DFT results

With r2SCAN+rVV10, we obtain for a Pd(001) top electrode / P4mm BaTiO$_3$(001) / SrO-terminated SrRuO$_3$(001) bottom electrode stack under short-circuit conditions (17 cation planes thick, ending in TiO2, cubic perovskite SrRuO3 and fcc Pd strained to fit the film, abrupt single-domain model, polarized away from the top interface, reached by spontaneous reversal from the opposite polarity, at the interface that the polarization points toward) (remark: not checked against measurements) an areal density of Ti(film)–Sr(electrode) contacts of 25.4 per nm², a shortest Ti(film)–Sr(electrode) distance of 3.40 Å, an interatomic distance averaged over Ti(film)···Sr(electrode) contacts of 3.40 Å, an areal density of Ba(film)–Sr(electrode) contacts of 6.4 per nm², a shortest Ba(film)–Sr(electrode) distance of 3.99 Å and an interatomic distance averaged over Ba(film)···Sr(electrode) contacts of 3.99 Å.